Simulation summary

## (111) surface of palladium carrying 1.0 Br per nm² on the terrace, etch step *PdBr + *Br → PdBr2(g) (the Pd is an adatom, and takes Br from the terrace), 1.05 nm² surface cell
rev-vdW-DF2//r²SCAN+rVV10 results
remark: not checked against measurements; its electronic state is in doubt; the open-shell product is less sure
energy change on desorption of the gaseous product: 3.89 eV
energy cost of releasing the gaseous product from its lowest adsorbed form found: 4.06 eV

## amorphous indium-zinc oxide (2:1 In:Zn), O atom (neighbours In at 2.08 Å (which has 5 O), In at 2.15 Å (6 O), In at 2.19 Å (6 O), In at 2.23 Å (6 O)), non-defective cell, melt-quench realization 4
LAK ΔSCF on r²SCAN geometries results
remark: not checked against measurements; a learned potential made the glass
XPS chemical shift ΔE_b of the O 1s level relative to its mean in the defect-free film: 0.06 eV